{"formula": "Sr2V3O9", "sg": "Cc", "xc": "HSE06", "total magnetic moment per atom [μ_B/atom]": 0.0}
{"formula": "intermetallic VRh2Be", "sg": "Fm-3m", "xc": "PBEsol", "enthalpy of formation [eV atom⁻¹]": -0.5}